Computed values

Within r2SCAN molecular dynamics, the recoil ejection of HfF4 from the surface of fluorinated monoclinic HfO2(001) (7.6 bridging F per nm²) after a further 0.9 replacements per nm² of O by 2 F (one trajectory at a recoil energy of 12.74 eV, collective outward-normal kick to HfF4 including bridging ligands, 3 Hf-O and 3 F-Hf surface bonds, Hf 1.70 Å below the highest atom, 1.06 nm² cell, 0 K) (remark: may be off, as the trajectory didn't conserve energy well) is found to have a magnetic moment within the HfF4's atomic spheres (at 193.33 fs) of 0.00 μB and a magnetic moment within the HfF4's atomic spheres (at 234.68 fs) of 0.00 μB.